First-principles data

Q: What does r²SCAN give for Hf$_{3}$Ti$_{3}$GeSi$_{2}$ (#157)?
A: The lattice constant a is 7.023 Å and the lattice constant c is 3.642 Å.

Task: estimate the r²SCAN result for La substituting for Sr in Sr2FeAuO6 (R-3) (1 in 6) (remark: not the ground state).
Answer: net spin moment of the cell 14 μB and largest spin moment on one atom 3.739 μB

Q: What does PET-OMat-S (machine-learned potential) give for Mn substituting for Ta in L12 TaRh3 (Pm-3m) (1 in 8)?
A: The substitution energy is 2.41 eV.

Task: estimate the HISS result for PtAu5Sn6Sb6 (R3) (close pair).
Answer: density of states within about 0.4 eV of the Fermi level 0.395 states/eV per atom

Task: estimate the r²SCAN+D3(BJ)-ATM result for a Sb substitutional on S (site 4 of 5) in Cd$_{2}$Zn$_{5}$S$_{5}$Se$_{2}$ (#160) (1 in 15).
Answer: net spin moment of the cell 1 μB and largest spin moment on one atom 0.255 μB

Q: What does HSE give for the (11-20) surface of BaSrPd2P2 (P-3m1) (4.1 Å film)?
A: The work function is 2.47 eV.

Q: What does LDA give for a (100)-cut slab of Sc$_{2}$Te (about 8 Å thick, with Hf for the outermost Sc)?
A: The density of states within about 0.2 eV of the Fermi level is 1.433 states/eV per atom.

Q: What does r²SCAN+SOC give for a neutral Al monovacancy in TaCu$_{2}$Al (#99) (32-atom cell, from the pure elements)?
A: The defect formation energy is 2.88 eV.

Task: estimate the GGA-PBEsol result for Co$_{2}$AlSi (#225).
Answer: density of states within about 0.2 eV of the Fermi level 0.374 states/eV per atom, mean Fermi velocity 4.799 10⁵ m/s, spin polarisation near the Fermi level 33.72 %, shear modulus (Hill average) 112.5 GPa, Young's modulus (Hill average) 288.4 GPa and elastic constant C11 333.2 GPa

Task: estimate the PBEsol+DMFT result for CoTeI (#59).
Answer: largest lasting moment of a d shell in the paramagnet 0.200 μB, largest instantaneous moment of a d shell 1.357 μB and mass enhancement of the quasiparticles 1.536

Q: What does PET-OMAD-S (machine-learned potential) give for the (11-20) surface plane of CaAuAs (#186) (6.6 Å film)?
A: The surface energy is 0.76 J/m².

Q: What does rVV10 give for an ultrathin sheet of TaMo$_{3}$S$_{4}$Se$_{4}$ (#6) (1 layer) (remark: doubtful)?
A: The work function is 5.51 eV.